{"compound": "HfZrTi2N4", "space_group": "R-3m", "method": "rev-vdW-DF2", "density of states within about 0.4 eV of the Fermi energy [states/eV per atom]": 0.387}
{"compound": "zirconium germanate", "space_group": "P4/nbm", "method": "HSE06", "volumetric mass density [g/cc]": 6.157, "mean nearest-neighbor separation [Å]": 1.849, "unit-cell parameter a [Å]": 5.119, "lattice parameter c [Å]": 4.691, "average distance d_avg from Ge to the 6 nearest atoms [Å]": 2.046, "average distance d_avg from Zr to the 6 nearest atoms [Å]": 2.203}
{"compound": "BaRu2Ge2", "space_group": "Fddd", "method": "HSE06", "calculated E_gap [eV]": 0.00}
{"compound": "In2Al2PSb3", "space_group": "P1", "system": "As substituting for Sb (site 1 of 3), 1 in 12", "method": "PBEsol", "energy of substitution [eV]": -0.31}
{"compound": "LaCrAs2", "space_group": "R-3m", "system": "(11-20) surface, 4.0 Å film", "method": "PBEsol", "E_vac − E_F [eV]": 3.46}
{"compound": "Sn3ZnO4", "space_group": "Amm2", "system": "sheet, 3 layers", "method": "r2SCAN+D3(BJ)", "directionally averaged hole effective mass (harmonic mean) [mₑ]": 1.161}
{"compound": "Ga6NP2As3", "space_group": "C2", "system": "neutral V_As defect (site 3 of 3), 36-atom cell, from the pure elements", "method": "r2SCAN+D3(BJ)-ATM+SOC", "remark": "doubtful: it includes the strain energy of another functional's geometry", "defect formation enthalpy ΔH_f [eV]": 3.27}
{"compound": "ZrTiNi2Si2", "space_group": "Amm2", "method": "BLYP", "density of states within about 0.4 eV of the Fermi energy [states/eV per atom]": 0.681}
{"compound": "HgBiAs", "space_group": "R3m", "method": "PET-OMAD-S (machine-learned potential)", "bulk elastic modulus [GPa]": 25}
{"compound": "GdZnPO", "space_group": "R-3m", "system": "(11-20) surface, 3.9 Å film", "method": "PBEsol", "mean nearest-neighbor separation [Å]": 2.221, "geometric slab thickness excluding atomic radii [Å]": 2.294, "shortest interatomic distance [Å]": 2.121}
{"compound": "Mg5Zn2In", "space_group": "Fmmm", "system": "neutral Mg_i defect, 32-atom cell, from the pure elements", "method": "MACE-MPA-0 (machine-learned potential)", "remark": "doubtful: the cell, or its vacuum, may be too small for this result", "defect formation enthalpy ΔH_f [eV]": 0.61}
{"compound": "Y5PdTe4", "system": "(110) film, about 13 Å thick (on the ordered crystal's own axes), with S for the outermost Te", "method": "r²SCAN", "calculated E_gap [eV]": 0.00}
{"compound": "K3ReH6", "space_group": "Fm-3m", "system": "Sr substituting for K (6-fold site), 1 in 12", "method": "HSE06", "net magnetic moment of the simulation cell (spin only) [μ_B]": 7, "largest atomic spin magnetic moment [μ_B]": 0.711}
{"compound": "Ca2PdZn7", "space_group": "P-4m2", "system": "neutral Pd-on-Zn antisite (site 1 of 5), 30-atom cell, from the pure elements", "method": "r2SCAN+SOC", "remark": "doubtful: it includes the strain energy of another functional's geometry", "defect formation enthalpy ΔH_f [eV]": -0.73}
{"compound": "BeZnSe2", "space_group": "Pna21", "system": "Cl_Se defect (site 1 of 2), 1 in 16", "method": "r²SCAN", "calculated max. energy gap near E_F [eV]": 1.344, "calculated highest occupied to lowest unoccupied eigenvalue gap [eV]": 0.410}
{"compound": "Sc5PdNi4", "space_group": "P4/mmm", "method": "PBEsol", "V/N [A^3/atom]": 15.7}
{"compound": "NiCuAl", "space_group": "Cmcm", "method": "LDA", "remark": "doubtful: it includes the strain energy of another functional's geometry", "E_form [eV/atom]": -0.43}
{"compound": "AgInSn", "space_group": "R3m", "system": "(11-20) surface, 5.0 Å film", "method": "HSE06", "E_vac − E_F [eV]": 4.01}
{"compound": "TiVO3", "space_group": "R3c", "system": "neutral v_Ti defect, 40-atom cell", "method": "PBEsol", "remark": "doubtful: the moment doesn't fit the electron count, so bands are partly filled on this k-mesh", "net magnetic moment of the simulation cell (spin only) [μ_B]": 0.859, "largest atomic spin magnetic moment [μ_B]": 1.260}
{"compound": "Ba5GaSi2", "space_group": "I4/mcm", "system": "neutral V_Ba defect (13-fold site), 32-atom cell", "method": "HSE06", "density of states within about 0.4 eV of the Fermi energy [states/eV per atom]": 0.762}
{"compound": "MgLi2SiSeS3", "space_group": "Cm", "method": "TASK", "average electron effective mass [mₑ]": 0.51}
{"compound": "Mn4RhCo3", "space_group": "I4/mmm", "system": "neutral Co-on-Rh antisite, 32-atom cell, from the pure elements", "method": "SOGGA", "remark": "doubtful: it includes the strain energy of another functional's geometry", "defect formation enthalpy ΔH_f [eV]": 0.34}
{"compound": "(100)-oriented NbW4 surface", "space_group": "C2/m", "system": "13.0 Å film", "method": "HSE06", "calculated E_gap [eV]": 0.00}
{"compound": "CaY2Te3", "space_group": "Immm", "system": "(010) surface, 6.1 Å film", "method": "r²SCAN", "calculated E_gap [eV]": 0.00}